Compound; Symmetry; System; Functional; Remark; Result
Y6Rh5Ga; Immm; -; r2SCAN; -; "lattice constant a 4.855 angstrom; unit cell dimension b 6.903 angstrom; c 14.63 angstrom; crystallographic density Dx 7.571 g/cm^3; mean nearest-neighbor separation 2.960 angstrom; smallest interatomic separation 2.946 angstrom"
aluminium niobate (010) surface; P2₁2₁2; film thickness 9.9 Å; TASK; -; E_vac − E_VBM 6.7 eV
CaPtAuAl2; P4/nmm; (100) surface, 6.4 Å film; r2SCAN; doubtful; work function Φ 4.0 eV
TiW; R3; Nb substituting for Ti (12-fold site), 1 in every 16 substituted; r2SCAN; -; "lattice constant a 7.172 angstrom; c 8.794 angstrom; avg. dopant–NN distance (12 neighbors) 2.855 angstrom; per-atom volume change ΔV/V0 0.361 %"